We ran r2SCAN+rVV10 with HSE06 band edges on the point defect Cl_{O} in dilead trioxide (Pb2O3) in R-3, rhombohedral (atomic chemical potentials pinned by the products of host decomposition) (remark: further charges may be stable) and found that its formation energy E_f of the defect with charge +1 for a Fermi level at the top of the valence band is 0.33 eV and its formation energy E_f of the defect with charge -1 for a Fermi level at the top of the valence band is 3.44 eV.
We ran r2SCAN on the (101) surface plane of Sn3GeO5 in P2_1, monoclinic (Sn termination above Sn and 2 O) and found that its surface energy γ is 0.17 J/m².